Simulation summary

HSE06 gives the (110) surface of CsOH·2H2O (Pca21) (ending in 2 H (out of OH2) over O2H2 (out of O2H4), half a plane of H, 2 H (out of O2H4), O (out of OH2) and OH, from the bulk band edges) an ionisation energy of 6.78 eV.